Calculated properties

Na₄GaI₅ (space group #12) was studied in PBEsol, where its calculated band gap equals 2.9 eV.